Simulation summary

When CuAsSe₂ [Pnma] is calculated with r2SCAN+rVV10, the calculated band gap is 0.32 eV.
We ran Boltzmann equation in PET-MAD, on a structure that the potential relaxed and DFT didn't on Hg2CdZnTe4 [I-42m] (temperature: 300) and found that its share of the lattice thermal conductivity that is tunnelling between modes at 300 K by the Boltzmann equation in a learned potential is 5.26 %, its share of the heat-carrying phonons' scattering that is by four-phonon collisions at 300 K by the Boltzmann equation in a learned potential is 28.0 %, its free path beyond which half of the heat is carried at 300 K by the Boltzmann equation in a learned potential is 54.8 nm, its lattice thermal conductivity along a at 300 K by the Boltzmann equation in a learned potential is 1.50 W/(m K), its lattice thermal conductivity along b at 300 K by the Boltzmann equation in a learned potential is 1.50 W/(m K) and its lattice thermal conductivity along c at 300 K by the Boltzmann equation in a learned potential is 1.18 W/(m K).
We ran r2SCAN+U on copper zinc palladium oxide (Cu₂ZnPdO₄) [Cmmm] and found that its volume is 11.4 Å³ per atom.
We ran GGA-PBEsol on the Hf-V compound Hf₃V [P6₃/mmc] and found that its shear modulus is 21 GPa and its Young's modulus is 60 GPa.
When SnTa₂MoSe₃S₃ [P6₃] is calculated with r2SCAN meta-GGA, the magnetic moment is 0.00 μB per atom.
We ran Meep, on r2SCAN+rVV10 with the gap of HSE06 on Zn₂SiSe₄ [I-42m] and found that its efficiency of a flat lens's zone at 532 nm is 69 %.
When scandium copper zinc phosphide (ScCuZnP₂) [P3m1] is calculated with HSE06 hybrid DFT, the volume is 16.4 Å³ per atom.
We ran HSE06 hybrid DFT on Al₂SiTe [I-42d] and found that its calculated least direct gap is 1.59 eV, its density is 3.30 g/cm³ and its energy above competing phases is 36 meV/atom.
We ran r2SCAN meta-GGA on the (001) surface of titanium aluminum nitride (Ti₃AlN) [Cmcm] and found that its surface energy is 2.12 J/m².
We ran r2SCAN meta-GGA on the Ti-Nb compound TiNb₂ [I4/mmm] and found that its magnetic moment is 0.00 μB per atom.
When molybdenum arsenide (Mo₂As) [P4/nmm] is calculated with r2SCAN meta-GGA, the density is 9.39 g/cm³, the energy above competing phases is 220 meV/atom and the states at Fermi level is 0.28 per eV per atom.
When Mg₂InSbTe₂ [P6₃mc] is calculated with r2SCAN+rVV10, the formation energy is -0.71 eV per atom.
We ran r2SCAN meta-GGA on Fe3Co2NiSi2 [R3m] and found that its magnetic moment is 1.44 μB per atom.
We ran r2SCAN's harmonic phonons on hafnium tin oxide (HfSnO₄) [Cmmm] and found that its zero-point shift of the gap at a fixed lattice, with r2SCAN's phonons is -369 meV and its shift of the gap at 300 K at a fixed lattice, with r2SCAN's phonons is -425 meV.
When ordered Cd₀.₈Zn₀.₂Te [R3m] is calculated with AMSET without the carriers' screening of phonons (r2SCAN's bands fitted to HSE06's, with spin-orbit coupling), the mobility of electrons at 600 K by AMSET is 217 cm²/(V s), the Seebeck coefficient with 10¹⁹ electrons per cm³ at 600 K by AMSET is -134 μV/K, the mobility of electrons at 600 K by AMSET along the second-best axis is 238 cm²/(V s), the rate at which polar phonons scatter electrons in the pure crystal at 600 K is 58.1 per ps, the share of polar phonons in the pure crystal's scattering of electrons at 600 K is 95 % and the conductivity with 10¹⁹ electrons per cm³ at 600 K by AMSET is 230 S/cm.
We ran r2SCAN+U on bismuth nickel scandium oxide (BiNi₂ScO₆) [R3] and found that its largest atomic moment is 1.68 μB, its magnetisation is 0.00 T and its lead of parallel spins over the best other order is -27 meV per magnetic atom.
When CaNd₂Te₈Se₂ [P-4m2] is calculated with r2SCAN+D3, the formation energy is -1.07 eV per atom.
We ran HSE06 hybrid DFT on barium chromium osmium oxide (Ba₂CrOsO₆) [Fm-3m] and found that its calculated least direct gap is 3.08 eV.
When the (213) surface of Pd-Ag-Hg compound Pd₂AgHg [I4/mmm] is calculated with GGA-PBEsol, the work function is 4.75 eV.
We ran r2SCAN meta-GGA on CuGaSeS [I212121] and found that its volume is 20.1 Å³ per atom.
When TaGeAs [C2/m] is calculated with r2SCAN meta-GGA, the density is 9.93 g/cm³, the energy above competing phases is 135 meV/atom, the cohesive energy is 5.19 eV/atom and the states at Fermi level is 0.28 per eV per atom.
We ran r2SCAN meta-GGA on ordered AuCd₀.₇₅Zn₀.₂₅ [Cmmm] and found that its shear modulus is 23 GPa and its Young's modulus is 66 GPa.
We ran HSE06 hybrid DFT on Ge₄WO₁₁ [P-1] and found that its calculated band gap is 4.03 eV.
When CdZnSb2 [Pca21] is calculated with r2SCAN meta-GGA, the bulk modulus is 51 GPa.